Calculated properties

InAl9Sb10 in P1, Sn substituting for Al (site 9 of 9), 1 in 18 | r²SCAN | energy of substitution 1.36 eV